DFT results

Formula, Symmetry, System, Theory, Average Be–N bond length over 3 bonds to the defect Be [angstrom], Average F–Ga bond length over 3 bonds to the defect F [angstrom]
wurtzite GaN, P63mc, "Be on Ga's site next to F on N's site, charge +1, Cs symmetry", HSE06 at r²SCAN's lattice, 1.710, 2.122